{"compound": "C5Si4Sn", "space_group": "R3m", "method": "WC", "remark": "doubtful: the gap is so narrow that the bands may be inverted", "m_h* (harmonic average over directions) [m_e]": 0.566}
{"compound": "InGaO3", "space_group": "Cm", "method": "PBE+D3", "remark": "doubtful", "m_h* (harmonic average over directions) [m_e]": 2.392}
{"compound": "MgO2Zn", "space_group": "Pmc2_1", "system": "-1.6% [100] uniaxial strain", "method": "DFT (PBEsol)", "remark": "doubtful", "m_h* (harmonic average over directions) [m_e]": 0.982}
{"compound": "GaInSSe", "space_group": "R3m", "system": "-3% [11-20] uniaxial strain", "method": "DFT-LDA", "m_h* (harmonic average over directions) [m_e]": 0.262}
{"compound": "MgO6Sn3Zn2", "space_group": "P3m1", "method": "r2SCAN meta-GGA", "m_h* (harmonic average over directions) [m_e]": 1.105}
{"compound": "epsilon-Ag2O11V4", "system": "+1.5% [001] uniaxial strain", "method": "DFT (PBE)", "remark": "doubtful", "m_h* (harmonic average over directions) [m_e]": 1.988}
{"compound": "HgS2Zn", "space_group": "Cm", "method": "GLLB-SC", "m_h* (harmonic average over directions) [m_e]": 0.352}
{"compound": "AlAsGa5P5", "space_group": "Cm", "system": "+1% biaxial strain parallel to (001), zero out-of-plane strain", "method": "DFT-LDA", "m_h* (harmonic average over directions) [m_e]": 0.227, "E(ε) − E(0) [meV atom⁻¹]": 2.289, "⟨σ_∥⟩ (tension positive) [GPa]": 1.901}
{"compound": "HfO8Sn3", "space_group": "Pmmm", "method": "BLYP", "m_h* (harmonic average over directions) [m_e]": 1.609}
{"compound": "Al3N8Sc3Y2", "space_group": "Cm", "system": "fixed Sc3In2Al3N8 cell", "method": "SCAN", "m_h* (harmonic average over directions) [m_e]": 0.476}
{"compound": "NaLiAg2In4S8", "space_group": "C2", "system": "+1.5% biaxial strain in the (001) plane", "method": "DFT (PBEsol)", "m_h* (harmonic average over directions) [m_e]": 0.519, "E(ε) − E(0) [meV atom⁻¹]": 2.329, "⟨σ_∥⟩ (tension positive) [GPa]": 1.037}
{"compound": "In3GaAl2P6", "space_group": "P3m1", "method": "DFT (PBEsol)", "m_h* (harmonic average over directions) [m_e]": 0.245}
{"compound": "C2SiZr", "space_group": "P3m1", "method": "DFT (PBEsol)", "m_h* (harmonic average over directions) [m_e]": 0.712}
{"compound": "Cd4MgS4Se", "space_group": "I-4m2", "method": "DFT (PBE)", "m_h* (harmonic average over directions) [m_e]": 0.402}
{"compound": "Cd2SSe", "space_group": "Pm", "method": "DFT (PBE)", "m_h* (harmonic average over directions) [m_e]": 0.271}
{"compound": "F3In", "space_group": "Pm-3m", "system": "-1.2% (001) biaxial strain", "method": "TASK", "remark": "doubtful", "m_h* (harmonic average over directions) [m_e]": 0.805}
{"compound": "In3GaTe2S2", "space_group": "P3m1", "system": "+1.5% biaxial strain in the (0001) plane", "method": "r2SCAN meta-GGA", "m_h* (harmonic average over directions) [m_e]": 0.295}
{"compound": "BiSbSe3", "space_group": "R3m", "method": "r²SCAN+D4", "m_h* (harmonic average over directions) [m_e]": 0.289}
{"compound": "InO4P", "space_group": "P3_121", "system": "strained +1.5% in shear between [1-100] and [11-20]", "method": "DFT (PBEsol)", "remark": "doubtful", "m_h* (harmonic average over directions) [m_e]": 3.538}
{"compound": "Ga3InSSe3", "space_group": "P3m1", "method": "PBE+D3(BJ)", "m_h* (harmonic average over directions) [m_e]": 0.241, "G_H [GPa]": 18.05, "Hill Young's modulus E_H [GPa]": 45.18, "elastic tensor component C11 [GPa]": 86.03, "elastic tensor component C12 [GPa]": 24.44}
{"compound": "Sr2GaNbO6", "space_group": "Fm-3m", "method": "rSCAN", "remark": "doubtful", "m_h* (harmonic average over directions) [m_e]": 1.241}
{"compound": "HfTiO4", "space_group": "P21/m", "system": "+2.4% biaxial strain in the (010) plane", "method": "DFT (PBE)", "remark": "doubtful", "m_h* (harmonic average over directions) [m_e]": 3.156}
{"compound": "Ge3O8Zn5", "space_group": "Cm", "system": "at a pressure of 1 GPa", "method": "DFT-LDA", "remark": "doubtful", "m_h* (harmonic average over directions) [m_e]": 1.553}
{"compound": "O6SnSr2Ti", "space_group": "Fm-3m", "system": "-2% (001) biaxial strain", "method": "DFT (PBEsol)", "remark": "doubtful", "m_h* (harmonic average over directions) [m_e]": 1.066}